GW (G₀W₀@r²SCAN) predicts that ordered Sr0.5Ca0.5MoO4 (No. 82) has a computed band gap of 5.8 eV.

HSE06 gives ordered GaP0.25As0.25Sb0.5 (No. 82) a computed band gap of 1.3 eV.

PBEsol predicts that Ba2Fe2OSe2F2 (No. 139) has a computed band gap of 0.0 eV.

r²SCAN+SOC gives intermetallic IrRu2 (No. 139) (on the lattice of IrPt2) a computed band gap of 0.0 eV.

evGW0@PBEsol gives ordered Sc0.5In0.25Ga0.25N (No. 8) a computed band gap of 2.5 eV.

GW (G₀W₀@r²SCAN) gives Ge2C3 (C2/m) a computed band gap of 1.2 eV.

PBEsol predicts that niobium carbide (Nb2C) (No. 162) (on the lattice of W2C) has a computed band gap of 0.0 eV. Experimentally, unstrained NbC0.5 (alloy, orthorhombic) has a band gap of 0 eV (a metal, no gap).

HSE06 gives TiGaAl (P4/nmm) a computed band gap of 0.0 eV.

BEEF-vdW predicts that scandium aluminum nitride (Sc2AlN3) (No. 71) has a computed band gap of 0.6 eV.

HSE06 predicts that wurtzite AlN (No. 186) (-1.2% biaxial strain in the (10-10) plane) has a computed band gap of 5.7 eV. In the lab, unstrained AlN (2H, P63mc) shows a band gap of 6.2 eV (direct).

rMS-RPBEl predicts that intermetallic Ti3Co2Cu (No. 123) (+3% biaxial strain in the (001) plane) has a computed band gap of 0.0 eV.

AM05 gives sodium rubidium potassium arsenide (NaRbKAs) (No. 216) a computed band gap of 0.0 eV.

DD-PBE0 predicts that cesium palladium hydride (Cs2PdH2) (No. 139) has a computed band gap of 2.6 eV.

HSE06 gives Sn3S4Se2 (P3m1) a computed band gap of 1.6 eV.

PBEsol predicts that ScGaAl2N4 (Pmm2) (+1.5% biaxial strain in the (001) plane) has a computed band gap of 2.6 eV.

HSE06 gives ordered Mg0.75Zn0.25O (No. 12) (-1.6% biaxial strain in the (010) plane) a computed band gap of 5.3 eV.

HSE06 gives ordered Sn0.5Si0.5O2 (No. 88) a computed band gap of 4.0 eV.

HISS predicts that barium yttrium zinc selenide (BaY2ZnSe5) (No. 140) has a computed band gap of 1.7 eV.

HSE06 predicts that CoPd5 (P-62m) has a computed band gap of 0.0 eV.

PBEsol predicts that intermetallic MnFeZn4 (No. 123) (+1.6% uniaxial strain along [100], other dimensions held) has a computed band gap of 0.0 eV.

r²SCANh predicts that Fr2CsBiH2F4 (No. 139) has a computed band gap of 3.0 eV.

HSE06 gives TaNbC2 (Pmmn) a computed band gap of 0.0 eV.

HSE06 predicts that lithium nitride (LiN3) (No. 12) has a computed band gap of 5.0 eV.

evGW@r²SCAN predicts that GeS2 (No. 122) (at 6 GPa) has a computed band gap of 3.7 eV. Measurements on GeS2 (amorphous) at ambient pressure find an optical gap of 3.15 eV.

GW (G₀W₀@r²SCAN) predicts that InGaScAsS3 (No. 8) has a computed band gap of 1.8 eV.

PBEsol gives intermetallic Au2Cu (No. 129) a computed band gap of 0.0 eV.

DD-r²SCANH predicts that Cs5AuO2Se (No. 123) has a computed band gap of 3.5 eV.

HSE06 gives Ag2ZnSiSe4 (No. 121) (on the lattice of Ag2ZnSiS4) a computed band gap of 1.9 eV.

HSE06 predicts that ordered Ga1.5Al0.5NAs (No. 160) has a computed band gap of 0.0 eV.

HSE06 gives CoPt2Cu (P4/mmm) a computed band gap of 0.0 eV.

DD-r²SCANH gives In3Al2P4Sb (Imm2) (-1.6% uniaxial strain along [100]) a computed band gap of 1.3 eV.

PBEsol+SOC gives tantalum silicide (Ta2Si) (No. 140) (-3% biaxial strain in the (001) plane) a computed band gap of 0.0 eV. When unstrained Ta2Si (I4/mcm) is measured, the band gap is 0 eV (metallic, no gap).